Simulation summary

Formula & Symmetry & Theory & Result \\
\hline
TlHg$_{2}$PuBr$_{8}$ & P-1 & r2SCAN+rVV10 & calculated smallest direct band-gap energy E$_{g}$,dir 1.07 eV; calculated E$_{g}$ (with SOC) 0.81 eV \\
Tl2MnOsO6 & Fm-3m & HSE06 hybrid DFT & calculated smallest direct band-gap energy E$_{g}$,dir 0.69 eV \\
Rb3ScF6 & Fm-3m & HSE06 hybrid DFT & calculated smallest direct band-gap energy E$_{g}$,dir 8.30 eV; calculated E$_{g}$ (with SOC) 8.29 eV \\
La$_{3}$AgGeTe$_{7}$ & P6$_{3}$ & HSE06 hybrid DFT & calculated smallest direct band-gap energy E$_{g}$,dir 1.19 eV; calculated E$_{g}$ (with SOC) 0.81 eV; calculated smallest same-k valence-to-conduction gap with SOC 0.95 eV \\
Sr$_{6}$Ta$_{2}$O$_{11}$ & P1 & HSE06 hybrid DFT & calculated smallest direct band-gap energy E$_{g}$,dir 5.30 eV; calculated E$_{g}$ (with SOC) 5.23 eV; calculated smallest same-k valence-to-conduction gap with SOC 5.30 eV \\
KPH$_{2}$Cl$_{8}$ & P-1 & HSE06 hybrid DFT & calculated smallest direct band-gap energy E$_{g}$,dir 3.44 eV; calculated E$_{g}$ (with SOC) 3.34 eV \\
Sr$_{2}$Cd(BO$_{3}$)$_{2}$ & C2/m & HSE06 hybrid DFT & calculated smallest direct band-gap energy E$_{g}$,dir 5.00 eV; calculated E$_{g}$ (with SOC) 4.94 eV \\
C$_{8}$H$_{11}$NO$_{2}$S & P-1 & HSE06 hybrid DFT & calculated smallest direct band-gap energy E$_{g}$,dir 5.15 eV; calculated E$_{g}$ (with SOC) 5.04 eV \\